DFT results

Formula & Symmetry & System & Theory & Result \\
\hline
cubic barium titanate & - & -2% biaxial strain in the (111) plane & GGA-PBEsol & total energy per atom referenced to zero strain 13.24 meV atom⁻¹; mean in-plane normal stress in the tension-positive convention -8.738 GPa \\
tetragonal lead titanate & P4mm, tetragonal & -0.8% uniaxial strain along [001] & GW (G0W0@PBE) & computed smallest valence-to-conduction band gap at the same k-point 4.574 eV \\